clean Cu(111) surface, reaction Ta(NMe2)5 → Ta(NMe2)4* + NMe2* (Ta(NMe2)5 = pentakis(dimethylamido)tantalum) at a full inhibitor layer of acetic acid (bound by AcOH → C2H3O2* + ½ H2; 6.7 per nm²), 1.48 nm² cell, gas at 10 Pa / transition-state theory on r²SCAN+rVV10 (remark: not checked against measurements; a surface atom is drawn up, over an unknown barrier; from a constrained structure, not a true saddle; the inhibitors move aside, over an unknown barrier; with estimated vibrations) / log10 of the prefactor of the reaction from the adsorbed state in s⁻¹ (250 °C) 14.1 / log10 of the rate constant of the reaction from the adsorbed state in s⁻¹ (250 °C) -11.1
amorphous Si3N4 with 4.3 NH2 and 4.3 NH per 100 Å² of surface, reaction N-H* + WCl5 → N-WCl4* + HCl at a full inhibitor layer of acetic acid (bound by AcOH + NH2* → C2H3O2* + NH3; 4.3 per nm²), 1.16 nm² cell, gas at 10 Pa / transition-state theory on r²SCAN+rVV10 (remark: not checked against measurements; its edge-sharing tetrahedra may be unusually reactive; one patch of a glass that a learned potential made; the slab has a lower form; with estimated vibrations) / log10 of the prefactor of the reaction from the adsorbed state in s⁻¹ (400 °C) 11.8 / log10 of the rate constant of the reaction from the adsorbed state in s⁻¹ (400 °C) -0.7
methylated amorphous SiO2 (a model of SiOCH), with 2.8 Si-CH3 and 1.4 OH per nm², reaction O-H* + Ru(C6H6)(chd) → O-Ru(chd)(C6H6·H)* (Ru(C6H6)(chd) = (benzene)(1,3-cyclohexadiene)ruthenium), 1.45 nm² cell, gas at 10 Pa / transition-state theory on r²SCAN+rVV10 (remark: this method missed its lab check on sticking probabilities; a higher saddle may lie on the way; a lower path may exist; one patch of a glass that a learned potential made; the slab may have a lower form; with estimated vibrations) / log10 of the prefactor of the reaction from the adsorbed state in s⁻¹ (250 °C) 11.7 / log10 of the rate constant of the reaction from the adsorbed state in s⁻¹ (250 °C) -2.6
bare Ru(0001), reaction HfCp(NMe2)3 → Hf(C5H5)(NMe2)2* + NMe2* (HfCp(NMe2)3 = (cyclopentadienyl)tris(dimethylamido)hafnium) at a full inhibitor layer of 1-hexyne (bound by BuCCH → C6H9* + ½ H2; 6.3 per nm²), 1.57 nm² cell, gas at 10 Pa / transition-state theory on r²SCAN+rVV10 (remark: not checked against measurements; a surface atom is drawn up, over an unknown barrier; from a constrained structure, not a true saddle; with estimated vibrations) / log10 of the prefactor of the reaction from the adsorbed state in s⁻¹ (250 °C) 8.4 / log10 of the rate constant of the reaction from the adsorbed state in s⁻¹ (250 °C) -84.3
a-Al2O3 (7.2 OH/nm²), reaction O-H* + Hf(MeCp)2Me2 → O-Hf(MeCp)Me2* + MeCpH (Hf(MeCp)2Me2 = dimethylbis(methylcyclopentadienyl)hafnium), 2.22 nm² cell, gas at 10 Pa / transition-state theory on r²SCAN+rVV10 (remark: this method missed its lab check on sticking probabilities; includes a surface proton's move; one patch of a glass that a learned potential made; the slab has a lower form; with estimated vibrations) / log10 of the prefactor of the reaction from the adsorbed state in s⁻¹ (250 °C) 11.0 / log10 of the rate constant of the reaction from the adsorbed state in s⁻¹ (250 °C) 3.5
Cu2O(100) with 5.6 bridging OH per nm² (a model of copper's native oxide), reaction Hacac → acac* + H* (by O-H scission; Hacac = acetylacetone (enol)), 1.43 nm² cell, gas at 10 Pa / transition-state theory on r²SCAN+rVV10 (remark: this method missed its lab check on sticking probabilities; with estimated vibrations) / log10 of the prefactor of the reaction from the adsorbed state in s⁻¹ (250 °C) 13.1 / log10 of the rate constant of the reaction from the adsorbed state in s⁻¹ (250 °C) 6.7
a-HfO2 (6.7 OH/nm²), reaction O-H* + HfCl4 → O-HfCl3* + HCl at a full inhibitor layer of ethanol (bound by EtOH + OH* → C2H5O* + H2O; 5.9 per nm²), less one molecule per cell,, 1.19 nm² cell, gas at 10 Pa / transition-state theory on r²SCAN+rVV10 (remark: not checked against measurements; one patch of a glass that a learned potential made; with estimated vibrations) / log10 of the prefactor of the reaction from the adsorbed state in s⁻¹ (250 °C) 11.4 / log10 of the rate constant of the reaction from the adsorbed state in s⁻¹ (250 °C) 2.8
a-TiO2 (4.1 OH/nm²), reaction O-[C4H12NSi]* + MoO2Cl2 → O-MoOCl2(O[C4H12NSi])* at a full inhibitor layer of bis(dimethylamino)dimethylsilane (bound by SiMe2(NMe2)2 + H* → SiC4H12N* + C2H7N; 2.0 per nm²), less one molecule per cell,, 1.46 nm² cell, gas at 10 Pa / transition-state theory on r²SCAN+rVV10 (remark: not checked against measurements; one patch of a glass that a learned potential made; with estimated vibrations) / log10 of the prefactor of the reaction from the adsorbed state in s⁻¹ (400 °C) 12.0 / log10 of the rate constant of the reaction from the adsorbed state in s⁻¹ (400 °C) 4.6
clean W(110) surface, reaction Mo(cht)(CO)3 → Mo(cht)(CO)2* + CO* (Mo(cht)(CO)3 = tricarbonyl(cycloheptatriene)molybdenum) at a full inhibitor layer of acetic acid (bound by AcOH → C2H3O2* + ½ H2; 7.4 per nm²), 1.48 nm² cell, gas at 10 Pa / transition-state theory on r²SCAN+rVV10 (remark: not checked against measurements; from a constrained structure, not a true saddle; with estimated vibrations) / log10 of the prefactor of the reaction from the adsorbed state in s⁻¹ (250 °C) 9.7 / log10 of the rate constant of the reaction from the adsorbed state in s⁻¹ (250 °C) -53.3
clean TiN(100), reaction MoCl5 → MoCl4* + Cl* at a full inhibitor layer of acetic acid (bound by AcOH → C2H3O2* + ½ H2; 5.6 per nm²), 1.78 nm² cell, gas at 10 Pa / transition-state theory on r²SCAN+rVV10 (remark: not checked against measurements; each molecule is taken to wait as the bound ion; from a constrained structure, not a true saddle; the adsorbed precursor is ionized, so this holds only at about one per cell; with estimated vibrations) / log10 of the prefactor of the reaction from the adsorbed state in s⁻¹ (400 °C) 10.8 / log10 of the rate constant of the reaction from the adsorbed state in s⁻¹ (400 °C) -6.5
clean Mo(110) surface, reaction Hf(NEtMe)4 → Hf(NEtMe)3* + NEtMe* (Hf(NEtMe)4 = tetrakis(ethylmethylamido)hafnium), 1.12 nm² cell, gas at 10 Pa / transition-state theory on r²SCAN+rVV10 (remark: this method missed its lab check on sticking probabilities; an unconfirmed saddle; crowded by its periodic images; with estimated vibrations) / log10 of the prefactor of the reaction from the adsorbed state in s⁻¹ (250 °C) 13.4 / log10 of the rate constant of the reaction from the adsorbed state in s⁻¹ (250 °C) 8.5